Crystal  Symmetry  Case  Method  Longest distance from Ge to its first shell of neighbours [Å]  Mean transverse strain [%]
magnesium metagermanate  P21/m  uniaxially strained by +1.5% along [010]  HSE06+D3  1.783  -0.244